Simulation summary

Crystal, System, Functional, Remark, Enthalpy at 298 K relative to the separated reactants [kJ/mol]
the reactant complex of the gas-phase reaction HN(CH3)2 + Si(OH)(OSiH3)3 → H2O + Si(OSiH3)3(N(CH3)2), singlet; second reactant: a molecular model of a lone silanol; surface modeled: silica, PBE0-D3(BJ)//ωB97X-D3(BJ), not checked against measurements, -27.5
reactant complex of the gas-phase abstraction Ru(dmpd)2 + OH → Ru(CH3C(CH2)CHC(CH2)CH2)(dmpd) + H2O, "doublet; dmpd: 2,4-dimethylpentadienyl", r2SCAN-D4//ωB97X-D3(BJ), not checked against measurements, -131.4
the reactant complex of the gas-phase abstraction Zn(C2H5)2 + Cl → Zn(C2H4)(C2H5) + HCl, doublet, PW6B95-D3(BJ)//ωB97X-D3(BJ), not checked against measurements, -213.0
the reactant complex of the gas-phase reaction MoH2Cp2 + Si(O)(OSiH3)2 → MoH(OSiH(OSiH3)2)Cp2, "singlet; second reactant: a molecular model of a silanone, which is an Si=O; surface modeled: silica", PBE0-D3(BJ)//ωB97X-D3(BJ), not checked against measurements, -115.6
intermediate of the gas-phase ligand exchange TiCl4 + Al(N(CH3)2)3 → Ti(N(CH3)2)Cl3 + Al(N(CH3)2)2Cl, "singlet state, after bond formation but before bond cleavage", ωB97M-V//ωB97X-D3(BJ), not checked against measurements, -124.5
the reactant complex of the gas-phase abstraction Al(CH3)2Cl + Cl → Al(CH2)(CH3)Cl + HCl, doublet, PW6B95-D3(BJ)//ωB97X-D3(BJ), not checked against measurements, -190.6
gas-phase adduct of TiBr4 with SiH3N(CH3)2 preceding ligand exchange to Ti(N(CH3)2)Br3 and SiH3Br, in the singlet electronic state, PW6B95-D3(BJ)//ωB97X-D3(BJ), not checked against measurements, -40.9
intermediate of the gas-phase protolysis Ru(EtCp)(dmpd) + HCl → Ru(EtCp)Cl + Hdmpd, "singlet, whose only reacting bonds are the old Ru-C and the new H-C; Hdmpd: 2,4-dimethyl-1,3-pentadiene, dmpd: 2,4-dimethylpentadienyl", PW6B95-D3(BJ)//ωB97X-D3(BJ), not checked against measurements, 26.4
reactant complex of the gas-phase ligand exchange Pt(acac)2 + Al(CH3)3 → Pt(acac)(CH3) + Al(acac)(CH3)2, singlet; acac: acetylacetonate, ωB97M-V//ωB97X-D3(BJ), not checked against measurements, -66.1
intermediate in the oxidative addition reaction RhCl(CO) + SiH4 → RhH(SiH3)Cl(CO) in the gas phase, "triplet, with both the old and the new bonds, off the path", PBE0-D3(BJ)//ωB97X-D3(BJ), not checked against measurements, -58.5
the reactant complex of the gas-phase ligand exchange AlF3 + Al(CH3)3 → Al(CH3)F2 + Al(CH3)2F, singlet, ωB97M-V//ωB97X-D3(BJ), not checked against measurements, -65.1
gas-phase MoO2Br2···Si(OH)2(OSiH3)2 prereaction complex leading to MoO(OSi(OH)(OSiH3)2)(OH)Br2, singlet; second reactant: a molecular model of a geminal silanol; surface modeled: silica, r2SCAN-D4//ωB97X-D3(BJ), not checked against measurements, -39.8
reactant complex of the gas-phase reaction Si(CH3)3(NHSi(CH3)3) + SiF(OH)(OSiH3)2 → Si(CH3)3(OSiF(OSiH3)2) + Si(CH3)3(NH2), singlet; second reactant: a molecular model of a silanol beside a fluoride; surface modeled: silica, r2SCAN-D4//ωB97X-D3(BJ), not checked against measurements, -44.2
reactant complex of the gas-phase reaction MoO2Br2 + Si(OH)3(Si(OH)3) → Mo(OSi(OH)3)2Br2, "singlet; second reactant: a molecular model of an oxygen vacancy, which is an Si-Si bond; surface modeled: silica", PBE0-D3(BJ)//ωB97X-D3(BJ), not checked against measurements, -44.4
the product complex of the gas-phase ligand exchange AlCl3 + Zn(C2H5)2 → Al(C2H5)Cl2 + Zn(C2H5)Cl, singlet, ωB97M-V//ωB97X-D3(BJ), not checked against measurements, -137.7
reactant complex (RC) of HfCl4(g) + SiF(OH)(OSiH3)2(g) → Hf(OSiF(OSiH3)2)Cl3(g) + HCl(g), singlet; second reactant: a molecular model of a silanol beside a fluoride; surface modeled: silica, PBE0-D3(BJ)//ωB97X-D3(BJ), not checked against measurements, -69.0
reactant complex of the gas-phase reaction WCl5 + cyclo[NHSiH2NHSiH2] → W(cyclo[NSiH2NHSiH2])Cl4 + HCl, doublet; second reactant: a molecular model of a silazane ring of two Si; surface modeled: silicon nitride, PW6B95-D3(BJ)//ωB97X-D3(BJ), not checked against measurements; a structure keeps a stray imaginary mode; strong spin-orbit coupling is left out, -105.8
intermediate of the gas-phase ligand exchange WF6 + Al(N(CH3)2)3 → W(N(CH3)2)F5 + Al(N(CH3)2)2F, "singlet state, after bond formation but before bond cleavage", ωB97M-V//ωB97X-D3(BJ), not checked against measurements, -120.4
gas-phase adduct of NbI5 with SiH3N(CH3)2 preceding ligand exchange to Nb(N(CH3)2)I4 and SiH3I, in the singlet electronic state, PBE0-D3(BJ)//ωB97X-D3(BJ), not checked against measurements, -44.3
product complex for the gas-phase ligand-exchange reaction ScBr3 + AlCl3 → ScBr2Cl + AlBrCl2, in the singlet electronic state, PW6B95-D3(BJ)//ωB97X-D3(BJ), not checked against measurements, -160.2
product complex of the gas-phase protolysis Ir(EtCp)(chd) + HI → Ir(chd)I + EtCpH, "singlet; EtCpH: 1-ethylcyclopentadiene, chd: 1,3-cyclohexadiene", r2SCAN-D4//ωB97X-D3(BJ), not checked against measurements, -62.5
product complex for the gas-phase ligand-exchange reaction Al(C2H5)3 + Al(CH3)3 → Al(C2H5)2(CH3) + Al(C2H5)(CH3)2, in the singlet electronic state, PBE0-D3(BJ)//ωB97X-D3(BJ), not checked against measurements, -99.7
reactant complex of the gas-phase abstraction Rh(C2H4)2(acac) + OH → Rh(CH3C(O)CHC(CH2)O)(C2H4)2 + H2O, doublet; acac: acetylacetonate, ωB97M-V//ωB97X-D3(BJ), not checked against measurements, -108.8
reactant complex of the gas-phase abstraction Ni(acac)2 + H → Ni(CH3C(O)CHC(CH2)O)(acac) + H2, quartet; acac: acetylacetonate, PBE0-D3(BJ)//ωB97X-D3(BJ), not checked against measurements; a ground state's spin is unsure, -2.4
product complex for the gas-phase ligand-exchange reaction SiH2I2 + Al(CH3)3 → SiHI2CH3 + AlH(CH3)2, in the singlet electronic state, PW6B95-D3(BJ)//ωB97X-D3(BJ), not checked against measurements, -49.0
product complex for the gas-phase ligand-exchange reaction WF6 + AlH(CH3)2 → WHF5 + Al(CH3)2F, in the singlet electronic state, PBE0-D3(BJ)//ωB97X-D3(BJ), not checked against measurements, -140.4
product complex of the gas-phase oxygen transfer CrO2Cl2 + CO → CrOCl2 + CO2, in the singlet electronic state, r2SCAN-D4//ωB97X-D3(BJ), not checked against measurements; spin-contaminated, -120.6
reactant complex of the gas-phase oxidative addition Rh(C2H4)Cp + NH3 → RhH(C2H4)(NH2)Cp, in the singlet electronic state, PW6B95-D3(BJ)//ωB97X-D3(BJ), not checked against measurements, -100.2
product complex for the gas-phase ligand-exchange reaction TiF4 + Al(C2H5)3 → Ti(C2H5)F3 + Al(C2H5)2F, in the singlet electronic state, ωB97M-V//ωB97X-D3(BJ), not checked against measurements, -148.5
entrance-channel complex of the gas-phase ScCl3 + CH3 → ScCl2 + CH3Cl abstraction, multiplicity = 2, ωB97M-V//ωB97X-D3(BJ), not checked against measurements, -52.0
the reactant complex of the gas-phase protolysis TiCl4 + CH3OH → Ti(CH3O)Cl3 + HCl, singlet, PBE0-D3(BJ)//ωB97X-D3(BJ), not checked against measurements, -44.3
intermediate formed when TiF4 undergoes gas-phase ligand exchange with Al(C2H5)3 to yield Ti(C2H5)F3 and Al(C2H5)2F, "singlet state, after bond formation but before bond cleavage", PW6B95-D3(BJ)//ωB97X-D3(BJ), not checked against measurements, -76.3